| Crystal | Symmetry | System | Method | Remark | Result |
|---|---|---|---|---|---|
| Ru(0001), with a quarter layer of O in hcp hollows (2×2) | - | surface Ru atom (bonded to 2 O and 9 Ru, and to Ti of the adsorbate; 1.3 Å below the adsorbate-free surface's top heavy atom) beside the adsorbed product of the step TiCl4 → TiCl3* + Cl*, coverage 0.99 per nm² | RPBE ΔSCF on r²SCAN+rVV10 geometries | its lab check passed, but had no case like this; the product may have lower forms | core-level Ru 3d5/2 binding energy (from the Fermi level, calibrated to one measured line) 279.99 eV; core-level Ru 3d5/2 binding-energy shift (relative to the substrate's own line) -0.01 eV |
| InGaZnO$_{4}$ | P2/m, #10 | silver incorporated on the gallium sublattice, cation-ordered phase, lowest-total-energy configuration at each defect charge | HSEsol | the supercell may bias an open shell's anisotropy; not checked against measurements | lowest principal value of the elastic dipole (positive if it expands the crystal) (charge +1, Fermi level at the valence band top) 6.1 eV; middle principal value of the elastic dipole (positive if it expands the crystal) (charge +1, Fermi level at the valence band top) 9.4 eV; highest principal value of the elastic dipole (positive if it expands the crystal) (charge +1, Fermi level at the valence band top) 11.6 eV |
| amorphous SiO2 with 4.1 OH per nm² | - | tricarbonyl(cycloheptatriene)molybdenum adsorbed on a full inhibitor layer of acetic acid (bound by AcOH + OH* → C2H3O2* + H2O; 3.4 per nm²), less one molecule per cell,, 1.45 nm² cell | transition-state theory on HSE06-D3(BJ)//r²SCAN+rVV10 | not checked against measurements; one patch of a glass that a learned potential made; the slab has a lower form; with estimated vibrations | Arrhenius activation energy of molecular desorption (250 °C) 0.74 eV; log10 of the rate constant of molecular desorption in s⁻¹ (150 °C) 9.1; log10 of the rate constant of molecular desorption in s⁻¹ (250 °C) 10.8; log10 of the rate constant of molecular desorption in s⁻¹ (350 °C) 11.9 |
| Sb–Hg pair (neutral atoms, isolated) | - | lowest-energy electronic state found | scalar-relativistic r²SCAN | - | energy of the next electron configuration found above the lowest (1.3 Å apart) 0.89 eV; energy of the next electron configuration found above the lowest (2 Å apart) 0.73 eV; energy of the next electron configuration found above the lowest (2.2 Å apart) 0.27 eV; energy of the next electron configuration found above the lowest (2.4 Å apart) 0.12 eV; energy of the next electron configuration found above the lowest (2.6 Å apart) 0.46 eV; energy of the next electron configuration found above the lowest (2.8 Å apart) 0.74 eV |
| Mo | Im$\bar{3}$m, #229 | selenium on the molybdenum sublattice at the γ$_{us}$ configuration for (110) slip by 1/2[1$\bar{1}$1] | r²SCAN | - | Bader charge of Se (on the site nearest the fault plane) -0.91 e; distance from Se to its nearest atom (on the site nearest the fault plane) 2.678 Å; Bader charge of Se (far from the fault) -0.89 e; distance from Se to its nearest atom (far from the fault) 2.744 Å; relaxation volume (far from the fault) -0.6 Å³ |
| S replacing Si at the coincidence-lattice interface between Ru(0001) and Si-terminated CoSi$_{2}$(111) | - | solute coverage 1 atom per 0.86 nm², 7:13 coincidence cell, 5.2° rotation, Ru strained 2% and 2% | RPBE | not checked against measurements; an idealized interface, with no sites tried inside the Ru | segregation energy from a substitutional site in bulk CoSi2 (negative if bound) (most stable site) -0.50 eV |
| gas-phase reaction PMe2(OSiMe3) → PMe2 + OSiMe3 | - | - | r²SCAN-D4//PBE0-D3(BJ) | not checked against measurements | bond dissociation enthalpy at 298 K 388.5 kJ/mol |
| threefold-coordinated Si atom (O_3≡Si•) near the interface of SiO$_{2}$ on polar 4H-SiC faces | - | 4.6 Å into the amorphous SiO2 from interface 1, the Si face, (0001), of 4H-SiC against SiO2, total charge 0, reaction: Si• + HF → Si-F + H | RPBE | one path at one site in one model; the released atom ends up bonded, not free; an end point may not be fully relaxed; not checked against measurements | energy of the final state relative to the neutral dangling bond alone and HF in the gas -2.55 eV; reaction energy from separated reactants to separated products -0.58 eV |
| TiN(111) covered by a complete O layer continuing the N sublattice, with H on one third of the O atoms | - | reaction O-H* + RuO4 → O* and (RuO4·H)*, in-plane cell area 0.93 nm² | optB88-vdW//r²SCAN+rVV10 | r2SCAN+rVV10 missed its lab check on barriers; includes a rearrangement of the surface | activation barrier (from the adsorbed state) 0.09 eV |
| a 6-atom Ag cluster on monolayer MoS2 | - | unreacted with the surface | rev-vdW-DF2 | the same calculation in r2SCAN+rVV10 missed its lab check; the flat form isn't level | energy of the heaped or upright form less the flat-lying form -0.21 eV |
| monolayer In$_{2}$Se$_{3}$ with the α-In$_{2}$Se$_{3}$-type structure | - | ε$_{xx}$ = ε$_{yy}$ = -4%, geometry optimized from a polar structure, bottom metal CN = 4, top metal CN = 6 | GGA-PBEsol | not checked against measurements; another form is lower than the polar one | valence band maximum relative to the vacuum above -6.017 eV; conduction band minimum relative to the vacuum above -5.222 eV |
| gas-phase dissociative ionization e⁻ + InMe(OSiH3) → InMe⁺ + SiH3O + 2 e⁻ | - | - | PBE0-D3(BJ)//ωB97X-D3(BJ) | not checked against measurements | thermochemical threshold energy at 0 K 9.98 eV |